{"compound": "(11-20) GeMg2Se3 surface", "space_group": "P-3m1, trigonal", "system": "7.9 Å film", "method": "DFT-HSE06", "electron affinity [eV]": 3.41}